DFT results

- NaCu3HfSe4 (P-43m), temperature: 900, bands: hse06, carriers: electrons, doping: 19: AMSET without the carriers' screening of phonons (r2SCAN's bands fitted to HSE06's, with spin-orbit coupling) AMSET thermopower at n = 10¹⁹ cm⁻³ and T = 900 K -313 μV/K, maximum n-type power factor at 900 K (AMSET) 5.8 μW/(cm K²), AMSET power factor at 900 K and optimal electron doping along the most favourable axis 5.8 μW/(cm K²), ratio of the maximum n-type power factor along the best axis to the worst-axis power factor at the same carrier concentration (AMSET, 900 K) 1.0, peak dimensionless figure of merit for electron carriers at 900 K with an assumed phonon thermal conductivity κph 0.41
- HgAs2 (P43212): AMSET without the carriers' screening of phonons (r2SCAN's bands fitted to HSE06's, with spin-orbit coupling) AMSET thermopower at n = 10¹⁹ cm⁻³ and T = 900 K -352 μV/K, inverse electron lifetime due to polar phonons in the impurity-free crystal at 900 K 65.1 per ps
- Sr2BiI (R-3m), temperature: 900, bands: hse06, carriers: electrons, doping: 19: AMSET without the carriers' screening of phonons (r2SCAN's bands fitted to HSE06's, with spin-orbit coupling) AMSET thermopower at n = 10¹⁹ cm⁻³ and T = 900 K -446 μV/K, maximum n-type power factor at 900 K (AMSET) 14.8 μW/(cm K²), AMSET power factor at 900 K and optimal electron doping along the most favourable axis 15.4 μW/(cm K²), ratio of the maximum n-type power factor along the best axis to the worst-axis power factor at the same carrier concentration (AMSET, 900 K) 1.1, peak dimensionless figure of merit for electron carriers at 900 K with an assumed phonon thermal conductivity κph 0.80
- Cu3Au3Ta2Te8 (R3m), temperature: 900, bands: hse06, carriers: electrons, doping: 19: AMSET without the carriers' screening of phonons (r2SCAN's bands fitted to HSE06's, with spin-orbit coupling) AMSET thermopower at n = 10¹⁹ cm⁻³ and T = 900 K -537 μV/K
- Mg11SnAs8 (P-3m1), temperature: 900, bands: hse06, carriers: electrons, doping: 19: AMSET without the carriers' screening of phonons (r2SCAN's bands fitted to HSE06's, with spin-orbit coupling) AMSET thermopower at n = 10¹⁹ cm⁻³ and T = 900 K -383 μV/K, maximum n-type power factor at 900 K (AMSET) 17.6 μW/(cm K²), AMSET power factor at 900 K and optimal electron doping along the most favourable axis 22.4 μW/(cm K²), ratio of the maximum n-type power factor along the best axis to the worst-axis power factor at the same carrier concentration (AMSET, 900 K) 3.1, peak dimensionless figure of merit for electron carriers at 900 K with an assumed phonon thermal conductivity κph 0.93
- RbRaYWO6 (F-43m), temperature: 900, bands: hse06, carriers: electrons, doping: 19: AMSET without the carriers' screening of phonons (r2SCAN's bands fitted to HSE06's, with spin-orbit coupling) AMSET thermopower at n = 10¹⁹ cm⁻³ and T = 900 K -511 μV/K, maximum n-type power factor at 900 K (AMSET) 9.2 μW/(cm K²), AMSET power factor at 900 K and optimal electron doping along the most favourable axis 9.2 μW/(cm K²), ratio of the maximum n-type power factor along the best axis to the worst-axis power factor at the same carrier concentration (AMSET, 900 K) 1.0, peak dimensionless figure of merit for electron carriers at 900 K with an assumed phonon thermal conductivity κph 0.58
- Cu2ZnSiSe2S2 (C2): AMSET without the carriers' screening of phonons (r2SCAN's bands fitted to HSE06's, with spin-orbit coupling) AMSET thermopower at n = 10¹⁹ cm⁻³ and T = 900 K -252 μV/K, inverse electron lifetime due to polar phonons in the impurity-free crystal at 900 K 86.1 per ps, relative contribution of polar optical phonons to electron scattering in the pure crystal at 900 K 91 %
- TlW3Re3Se8 (R3), temperature: 900, bands: hse06, carriers: electrons, doping: 19: AMSET without the carriers' screening of phonons (r2SCAN's bands fitted to HSE06's, with spin-orbit coupling) AMSET thermopower at n = 10¹⁹ cm⁻³ and T = 900 K -471 μV/K, maximum n-type power factor at 900 K (AMSET) 6.1 μW/(cm K²), AMSET power factor at 900 K and optimal electron doping along the most favourable axis 6.4 μW/(cm K²), ratio of the maximum n-type power factor along the best axis to the worst-axis power factor at the same carrier concentration (AMSET, 900 K) 1.1, peak dimensionless figure of merit for electron carriers at 900 K with an assumed phonon thermal conductivity κph 0.48